Computed values

Within ωB97X-D3(BJ), the reactant complex of the gas-phase reaction HfCpCl3 + B(OH)(OSiH3)2 → Hf(OB(OSiH3)2)CpCl2 + HCl (singlet; second reactant: a molecular model of boron's hydroxyl; surface modeled: silica) is found to have a Hf-Cl distance (bond that the reaction breaks) of 2.41 Å, a Hf-Cl Mayer bond order (bond that the reaction breaks) of 0.95, a H-O distance (bond that the reaction breaks) of 0.97 Å, a H-O Mayer bond order (bond that the reaction breaks) of 0.86, a Hf-O distance (bond that the reaction forms) of 2.37 Å and a Hf-O Mayer bond order (bond that the reaction forms) of 0.31.

Within ωB97X-D3(BJ), the reactant complex of the gas-phase reaction HfCpCl3 + SiH3OSiOSiH3 → Hf(SiCl(OSiH3)2)CpCl2 (singlet; second reactant: a molecular model of a twofold Si, which is a silylene; surface modeled: silica) is found to have a Hf-Cl distance (bond that the reaction breaks) of 2.55 Å, a Hf-Cl Mayer bond order (bond that the reaction breaks) of 0.60, a Hf-Si distance (bond that the reaction forms) of 3.45 Å, a Hf-Si Mayer bond order (bond that the reaction forms) of 0.04, a Si-Cl distance (bond that the reaction forms) of 2.46 Å and a Si-Cl Mayer bond order (bond that the reaction forms) of 0.54.

Within ωB97X-D3(BJ), the gas-phase reaction HfCl4 + Si(OH)2(OSiH3)2 → Hf(OSi(OH)(OSiH3)2)Cl3 + HCl (second reactant: a molecular model of a geminal silanol; surface modeled: silica) is found to have a Hf-Cl distance (reacting bond in the first reactant) of 2.31 Å, a Hf-Cl Mayer bond order (reacting bond in the first reactant) of 1.17, a Hirshfeld charge on the Hf in the first reactant of 0.66 e, a H-O distance (reacting bond in the second reactant) of 0.96 Å and a H-O Mayer bond order (reacting bond in the second reactant) of 0.93.

the transition state of the gas-phase reaction HfCpCl3 + C6H5OH → Hf(OC6H5)CpCl2 + HCl (singlet path; second reactant: a molecular model of a phenolic hydroxyl; surface modeled: an oxidised carbon mask, or a resist) was studied in ωB97X-D3(BJ), where its Hf-Cl distance (breaking bond) equals 2.95 Å, its Hf-Cl Mayer bond order (breaking bond) equals 0.35, its H-O distance (breaking bond) equals 1.47 Å, its H-O Mayer bond order (breaking bond) equals 0.16, its Hf-O distance (forming bond) equals 2.05 Å and its Hf-O Mayer bond order (forming bond) equals 0.74.

Within ωB97X-D3(BJ), the transition state of the gas-phase reaction HfCpCl3 + Si(OOH)(OSiH3)3 → Hf(OOSi(OSiH3)3)CpCl2 + HCl (singlet path; second reactant: a molecular model of a hydroperoxide; surface modeled: silica) (remark: another of the model's groups binds in the highest saddle, which may lie too low) is found to have a Hf-Cl distance (breaking bond) of 2.88 Å, a Hf-Cl Mayer bond order (breaking bond) of 0.38, a H-O distance (breaking bond) of 1.39 Å, a H-O Mayer bond order (breaking bond) of 0.25, a Hf-O distance (forming bond) of 2.16 Å and a Hf-O Mayer bond order (forming bond) of 0.55.

gaseous HfCl4(PMe3) (name: tetrachloro(trimethylphosphine)hafnium) was studied in ωB97X-D3(BJ), where its Hf-Cl distance (center to ligand) equals 2.358 Å, its Hf-P distance equals 2.730 Å, its smallest Cl-Hf-Cl angle equals 99 degrees, its largest Cl-Hf-Cl angle equals 118 degrees, its smallest Cl-Hf-P angle equals 81 degrees and its largest Cl-Hf-P angle equals 180 degrees.

Within ωB97X-D3(BJ), an intermediate of the gas-phase reaction HfCpCl3 + SiH3OSiOSiH3 → Hf(SiCl(OSiH3)2)CpCl2 (singlet, with both the old and the new bonds; second reactant: a molecular model of a twofold Si, which is a silylene; surface modeled: silica) is found to have a Hf-Cl distance (bond that the reaction breaks) of 2.67 Å, a Hf-Cl Mayer bond order (bond that the reaction breaks) of 0.45, a Hf-Si distance (bond that the reaction forms) of 2.98 Å, a Hf-Si Mayer bond order (bond that the reaction forms) of 0.04, a Si-Cl distance (bond that the reaction forms) of 2.29 Å and a Si-Cl Mayer bond order (bond that the reaction forms) of 0.75.

Within ωB97X-D3(BJ), the transition state of the gas-phase reaction HfCpCl3 + SiH3NHSiH3 → Hf(N(SiH3)2)CpCl2 + HCl (singlet path; second reactant: a molecular model of an imide bridge; surface modeled: silicon nitride) is found to have a Hf-Cl distance (breaking bond) of 3.15 Å, a Hf-Cl Mayer bond order (breaking bond) of 0.30, a H-N distance (breaking bond) of 1.60 Å, a H-N Mayer bond order (breaking bond) of 0.14, a Hf-N distance (forming bond) of 2.13 Å and a Hf-N Mayer bond order (forming bond) of 0.75.